Computed values

HSE06+D3(BJ) predicts that thionyl fluoride (Pca2_1, No. 29) has a lowest zone-centre optic mode frequency (negative when imaginary) of 27.73 1/cm.
MACE-MPA-0 (machine-learned potential) gives Pb2Hg2ZnS5 (I-4m2, No. 119) (at the lattice parameters of Cd2Hg2ZnS5) a lowest zone-centre optic mode frequency (negative when imaginary) of -61.39 1/cm.
r2SCAN gives AuGeTe4 (C2/m, No. 12) (-2.4% equibiaxial strain in (010)) a lowest zone-centre optic mode frequency (negative when imaginary) of 26.77 1/cm.
PET-MAD-S 1.6 (machine-learned potential) predicts that BaMg2In2 (I4/mmm) has a lowest zone-centre optic mode frequency (negative when imaginary) of 67.69 1/cm.